First-principles data

MgSn2Zn4O7 [R3m] / GGA-PBEsol / theoretical band-gap energy: 0.00 eV
NiPt2Cu2Ga [P2/m] / BEEF-vdW / theoretical band-gap energy: 0.00 eV